First-principles data

Crystal; Space group; Theory; Energy relative to the composition-weighted average of LiS and LiSe in their P63/mmc forms [meV atom⁻¹]
ordered LiSe0.25S0.75; P3m1, trigonal; r2SCAN+rVV10; 9.405